Crystal, Symmetry, Case, Method, Remark, Result
WTiO4, No. 4, "neutral Ti-on-W antisite defect (TiW), 24-atom host supercell", DFT-PBEsol, -, calculated widest gap near the Fermi level 1.935 eV; calculated gap between filled and empty levels 0.000 eV
ZrPd6Zn, No. 123, "neutral Pd-on-Zn antisite defect (PdZn), vs. pure elements, 32 atoms/cell", r2SCAN+rVV10, -, formation energy 1.28 eV
Cr9Co2Ir, Immm, -, DFT-PBEsol, -, net magnetic moment 0.29 μB/atom
CuAlSeTe, Cc, -, MS0, -, hole mass (harmonic mean over directions) 0.356 m_e
In3AlAs4, P3m1, "(11-20) surface, 8.4 Å film", HISS, -, electron affinity 3.65 eV
KICl2(11-20) surface, No. 194, 12.5 Å slab, DFT-PBEsol, -, electron affinity 3.77 eV
Co5Al(10-10) surface, No. 189, 3.7 Å slab, DFT-PBEsol, -, net magnetic moment 1.32 μB/atom
ordered ScZrSe2.5S0.5, No. 6, -, DFT (r2SCAN), -, bulk modulus 48 GPa
ordered ZnS0.5Se0.375Te0.125, No. 25, "neutral Se-on-S antisite defect (SeS) (site 2 of 2), vs. pure elements, 32 atoms/cell", r2SCAN+SOC, doubtful: it includes the strain energy of another functional's geometry, formation energy 0.20 eV
Ti4InC2P, No. 187, -, TASK, -, density of states within about 0.2 eV of the Fermi level 0.444 states/eV per atom
HgZn2O3(010) surface, No. 43, 10.2 Å slab, DFT-PBEsol, -, electron affinity 5.21 eV
WSe2, -, 2D sheet, DFT-PBEsol, -, electron affinity 3.46 eV